{"compound": "Co3Ga2Ge", "space_group": "Cmmm", "system": "+3.6% shear strain between [100] and [001]", "method": "DFT-r2SCAN", "remark": "without LO-TO splitting", "highest optical phonon frequency at Γ [1/cm]": 273}